Calculated properties

Os2ReWB2 [P3m1] / DFT (r2SCAN) / G-modulus: 199 GPa / Young modulus: 505 GPa
cubic silicon diphosphide / DFT (r2SCAN) / G-modulus: 89 GPa / Young modulus: 214 GPa
HfFeH3 [Cmcm] / DFT (r2SCAN) / G-modulus: 94 GPa / Young modulus: 236 GPa
Au3LaSb2 [P4/nmm] / DFT (r2SCAN) / G-modulus: 26 GPa / Young modulus: 70 GPa
BiLuO4 [C2/c] / DFT (PBE) / G-modulus: 51 GPa / Young modulus: 135 GPa
MnGeTeO6 [P4_2nm] / DFT (r2SCAN) / G-modulus: 93 GPa / Young modulus: 241 GPa
Mo3VSi8 [P4/mmm] / DFT (r2SCAN) / G-modulus: 171 GPa / Young modulus: 403 GPa
Ba3Sn2O8H2 [P1] / r2SCAN+rVV10 / G-modulus: 43 GPa / Young modulus: 112 GPa